{"compound": "TaF2(NH2)⁻ formation by electron attachment to gas-phase TaF3(NH2) with loss of a neutral fluorine atom", "method": "r2SCAN-D4//ωB97X-D3(BJ)", "remark": "not checked against measurements", "thermodynamic threshold (T = 0 K) [eV]": 5.42}
{"compound": "reaction ScH2(OH)(g) + e⁻ → ScH2⁺(g) + OH(g) + 2e⁻", "method": "CCSD(T)//ωB97X-D3(BJ)", "remark": "not checked against measurements; a ground state's spin is unsure", "thermodynamic threshold (T = 0 K) [eV]": 12.55}
{"compound": "H atom loss on electron ionization of gaseous MoH2F4 leaving a rearranged MoHF4⁺ cation and 2 free electrons", "method": "ωB97M-V//ωB97X-D3(BJ)", "remark": "not checked against measurements; spin-contaminated; lacks the spin-orbit correction", "thermodynamic threshold (T = 0 K) [eV]": 10.73}
{"compound": "electron-impact ion-pair formation of Hf⁺ and Br⁻ from gas-phase HfBr", "method": "CCSD(T)//ωB97X-D3(BJ)", "remark": "not checked against measurements; includes a large, rough spin-orbit shift; an atom's spin-orbit lowering may be too small", "thermodynamic threshold (T = 0 K) [eV]": 7.55}
{"compound": "reaction Sb(CF3)3(g) + e⁻ → Sb(CF3)2⁻(g) + CF3⁺(g) + e⁻", "method": "r2SCAN-D4//ωB97X-D3(BJ)", "remark": "not checked against measurements", "thermodynamic threshold (T = 0 K) [eV]": 8.96}
{"compound": "gas-phase dissociative ionization e⁻ + PtMe2(cod) → PtMe2 + cod⁺ + 2 e⁻", "system": "cod: 1,5-cyclooctadiene", "method": "PBE0-D3(BJ)//ωB97X-D3(BJ)", "remark": "not checked against measurements", "thermodynamic threshold (T = 0 K) [eV]": 10.92}
{"compound": "gas-phase dissociative electron attachment e⁻ + MoCl(OMe) → MoCl⁻ + OCH3", "method": "ωB97M-V//ωB97X-D3(BJ)", "remark": "not checked against measurements; a ground state's spin is unsure", "thermodynamic threshold (T = 0 K) [eV]": 2.38}
{"compound": "the gas-phase dissociative ionization e⁻ + HfCl2(NH2) → HfCl2⁺ + NH2 + 2 e⁻", "method": "CCSD(T)//ωB97X-D3(BJ)", "remark": "not checked against measurements", "thermodynamic threshold (T = 0 K) [eV]": 12.09}
{"compound": "gas-phase dissociative electron attachment e⁻ + AlMe2(O2CH) → AlMe2 + O2CH⁻", "method": "CCSD(T)//ωB97X-D3(BJ)", "remark": "not checked against measurements", "thermodynamic threshold (T = 0 K) [eV]": 2.61}
{"compound": "gas-phase ion-pair formation e⁻ + Ru(CO)3(NMe3) → Ru(CO)3⁻ + NMe3⁺ + e⁻", "method": "B2GP-PLYP-D3(BJ)//ωB97X-D3(BJ)", "remark": "not checked against measurements", "thermodynamic threshold (T = 0 K) [eV]": 7.52}
{"compound": "the gas-phase dissociative electron attachment e⁻ + GaH2(OH) → GaH(OH) + H⁻", "method": "CCSD(T)//ωB97X-D3(BJ)", "remark": "not checked against measurements", "thermodynamic threshold (T = 0 K) [eV]": 2.67}
{"compound": "gas-phase dissociative electron attachment e⁻ + InH2(tBu) → InH(tBu) + H⁻", "method": "B2GP-PLYP-D3(BJ)//ωB97X-D3(BJ)", "remark": "not checked against measurements", "thermodynamic threshold (T = 0 K) [eV]": 2.33}